DFT results

Fluorine in an interstitial position in monoclinic hafnia (spin magnetic moments of 1 and 0 μB in charge states 0 and -1, respectively, metastable in charge state -1) was studied in HISS (remark: such values missed their lab check), where its vertical emission energy for radiative electron capture at charge state 0 equals 2.35 eV and its vertical electron photoionization energy of the defect in charge state -1 equals 6.05 eV. SiH3N(CH3)2* dissociation to N(CH3)2* and SiH3* on the Si termination of ZrSi2(021) (c < a < b setting) was studied in harmonic transition-state theory on RPBE//rev-vdW-DF2 (remark: the path may rise further; only an estimate, as no saddle converged), where its log10 of the site-normalized backward rate constant in s⁻¹ at unit coverages, 300 °C equals 0.0 and its log10 of the reaction probability per gas-surface collision at 300 °C equals -9.3. Ru2Si (space group Pnma) was studied in r²SCAN+SOC (remark: not checked against measurements), where its Sharvin conductance per unit area through the (001) plane equals 0.488 ×10¹⁵ S/m², its Sharvin conductance per unit area through the (100) plane equals 0.471 ×10¹⁵ S/m², its Sharvin conductance per unit area through the (010) plane equals 0.732 ×10¹⁵ S/m², its Sharvin conductance per unit area through the (110) plane equals 0.637 ×10¹⁵ S/m², its Sharvin conductance per unit area through the (101) plane equals 0.505 ×10¹⁵ S/m² and its Sharvin conductance per unit area through the (011) plane equals 0.670 ×10¹⁵ S/m². The substitutional Mn-Mn pair on Co sites in cobalt (space group Fm-3m) (108-site supercell, 4.31 Å apart, on lattice sites 4.30 Å apart, sharing 2 host neighbours, parallel moments) was studied in r2SCAN, where its V_rel(pair) − ΣV_rel(isolated defects) equals 0.1 Å3, its largest displacement among the host lattice atoms equals 0.05 Å, its q_Bader(Mn) equals 0.49 e, its d_min(Mn-Co) equals 2.51 Å and its displacement of Mn from the ideal lattice site equals 0.01 Å. an O vacancy in amorphous InGaZnO4 (mean over 4 sites with 2 In + 1 Ga around the O site) was studied in HSE06 (remark: a learned potential made the glass; not checked against measurements), where its minimum single-hop barrier for vacancy migration, q = +2 equals 0.57 eV. Within HSE06 + transition-state theory with a kT/h prefactor, an O vacancy near the interface of a Hf0.5Zr0.5O2 and SiO2 bilayer on Si(001), Hf0.5Zr0.5O2 outermost (0.1 Å into the amorphous SiO2 from interface 2, the first interface of SiO2 with Hf0.5Zr0.5O2, total charge +2, reaction: H in the O vacancy + H on a nearby anion → the vacancy + H2) (remark: one path at one site in one model; more than one step, with one saddle converged; not checked against measurements) is found to have an order of magnitude, log10(k/s⁻¹), of the forward rate with zero-point vibrational energy correction at 125 °C of 9.1, an order of magnitude, log10(k/s⁻¹), of the forward rate with zero-point vibrational energy correction at 400 °C of 10.9, a log10 k_r (s⁻¹, ZPE-corrected, T = 125 °C) of -2.6 and a log10 k_r (s⁻¹, ZPE-corrected, T = 400 °C) of 4.0. Within RPBE//r²SCAN+rVV10, the reaction 1/2 Cl2(g) → Cl(surface) on initially bare Cu(111), after adsorbing 4.6 Cl per nm² (0.66 nm² cell) (remark: r2SCAN+rVV10 missed its lab check) is found to have a mean ΔE_rxn from zero up to this coverage of -1.49 eV and a mean reaction energy between 1.5 nm⁻² and this coverage of -1.50 eV. Within B3LYP-D4/C-PCM, the aqueous cleavage of the Si-H bond of SiH-H on an edge of a ten-atom cage cut from silicon and capped with H, as on a (100) face (a cluster model of silicon) by HF2⁻ (associative pathway, 3 additional explicit waters, etchant concentration 1 mol/L) (remark: this method missed its lab check; a structure keeps a stray imaginary mode; the vibrations don't confirm a saddle; B3LYP-D4 and ωB97M-V disagree, so the saddle may be misplaced) is found to have a Gibbs free energy increase at 25 °C between the two points that define the ωB97M-V barrier of 128.0 kJ/mol. Within RPBE on rescaled r²SCAN geometries, an isolated [100] wire in vacuum, 1.25 nm in diameter, of niobium arsenide (space group I4_1md) (wire stoichiometry Nb12As12, 24 atoms in the 1D unit cell) (remark: partly reconstructed from the ideal cut; functionals differ widely on its moments; its moments gain little, and may vanish with more k-points) is found to have a maximum magnetic moment per atomic site of 0.00 Bohr magnetons. Within ωB97M-V//ωB97X-D3(BJ), gaseous TaF(NH2)⁻ (anion of: amidofluorotantalum) (remark: a ground state's spin is unsure) is found to have a ground-state multiplicity of 3. The etch step (*Si)2(*SiH)GeF + HF(g) → (*Si)(*SiH)GeF2 + *SiH (HF breaking the Ge-Si back bond) on Si0.5Ge0.5(100)-(2×1), with one H on each dimer atom (at a site where one Ge atom starts bonded to F at 1.76, Si at 2.40, Si at 2.41, Si at 2.45 Å, 1.22 nm² cell) was studied in r²SCAN+rVV10 (remark: not checked against measurements; one random arrangement of the alloy), where its adsorption energy before reaction (negative if bound) equals -0.56 eV and its energy of the product relative to the separated reactants equals -0.15 eV. Within rev-vdW-DF2, Al(N(CH3)2)2(MeCp) adsorbed on Al/Sc-terminated Al3Sc(111) (remark: this method missed its lab check) is found to have an adsorption energy E_ads (negative = bound) of -2.19 eV and a formation energy ΔE_f with respect to solid aluminum and gaseous CH4, NH3 and H2 of 7.53 eV.